DFT results

Within r2SCAN+rVV10, the ligand transfer O* + PCl3 → O-PCl2* + Cl*, which hands Cl to a top Si atom (originally bonded to 4 O) on amorphous SiO2 with 1.4 free OH per nm² (periodic surface cell, 1.45 nm² in area) (remark: one patch of a glass that a learned potential made; the site is in a strained three-membered ring; the surface is metastable, as it has a lower form) is found to have a Bader charge of the reacting Si atom at the transition state of 3.25 e, a Bader charge of the reacting O atom at the transition state of -1.51 e, a Bader charge of the reacting P atom at the transition state of 1.53 e and a Bader charge of the reacting Cl atom at the transition state of -0.56 e.

Within r2SCAN+rVV10, the reaction [C2H3O2]* + Ti(NMe2)4 → NMe2* + [C2H3O2]Ti(NMe2)3 (Ti(NMe2)4 = tetrakis(dimethylamido)titanium) at a full inhibitor layer of acetic acid (bound by AcOH + NH2* → C2H3O2* + NH3; 4.3 per nm²), less one molecule per cell, on a-Si3N4 slab terminated by NH2 (4.3 nm⁻²) and NH (4.3 nm⁻²) (1.16 nm² of surface per supercell) (remark: one patch of a glass that a learned potential made; the slab has a lower form) is found to have a Bader charge of the reacting Si atom at the transition state of 3.11 e, a Bader charge of the reacting O atom at the transition state of -1.42 e, a Bader charge of the reacting Ti atom at the transition state of 2.10 e and a Bader charge of the reacting N atom at the transition state of -1.18 e.